Computed values

When MnLa₂SbO₇ (space group Imma) is calculated with r2SCAN+U (remark: has imaginary modes), the lowest phonon frequency ω_min (imaginary shown as negative) is -159 cm^-1. We ran r2SCAN+U+rVV10 on VN₂F₄ (space group P2/m) (remark: has imaginary modes) and found that its lowest phonon frequency ω_min (imaginary shown as negative) is -44 cm^-1 and its high-frequency edge of the phonon DOS is 2414 cm^-1. When K₂SeBr₆ (potassium hexabromoselenate(IV)) (space group Fm-3m) is calculated with r2SCAN+rVV10 (remark: has imaginary modes), the lowest phonon frequency ω_min (imaginary shown as negative) is -29 cm^-1, the high-frequency edge of the phonon DOS is 260 cm^-1 and the highest zone-centre LO frequency is 257 cm^-1. We ran r2SCAN+U on Sr2ScWO6 (space group R-3) (remark: has imaginary modes) and found that its lowest phonon frequency ω_min (imaginary shown as negative) is -236 cm^-1 and its high-frequency edge of the phonon DOS is 825 cm^-1. We ran r²SCAN on Zr₂BaF₁₁ (space group Ibam) (remark: has imaginary modes) and found that its lowest phonon frequency ω_min (imaginary shown as negative) is -65 cm^-1. When In₂Zn₃BaO₇ (space group P6₃mc) is calculated with r²SCAN (remark: has imaginary modes), the lowest phonon frequency ω_min (imaginary shown as negative) is -95 cm^-1 and the high-frequency edge of the phonon DOS is 646 cm^-1. When CsNiPO₄·6H₂O (space group F-43m) is calculated with r2SCAN+U (remark: has imaginary modes), the lowest phonon frequency ω_min (imaginary shown as negative) is -103 cm^-1 and the high-frequency edge of the phonon DOS is 3395 cm^-1. When vanadomalayaite (VCaSiO₅) is calculated with r2SCAN+U (remark: has imaginary modes), the lowest phonon frequency ω_min (imaginary shown as negative) is -207 cm^-1, the high-frequency edge of the phonon DOS is 1014 cm^-1 and the highest zone-centre LO frequency is 1001 cm^-1.